Computed values

Crystal	System	Theory	Remark	Disproportionation energy U_eff for 2 D^q → D^(q+1) + D^(q−1), q = -1 [eV]
interstitial C near the interface of SiO2 on the polar faces of 4H-SiC (model 3)	0.6 Å into the amorphous SiO2 from interface 2, the C face, (000-1), of 4H-SiC against SiO2, bonded to 1 C + 1 O at charge +2, bonded to 1 C + 1 H + 1 O + 1 Si at charge -2	TASK	one site in one model; includes a wider rearrangement of the stack; the defect moves or rebonds away from this site; a charge may be bound only by the small cell; the same calculation in HSE06 missed its lab check	-0.80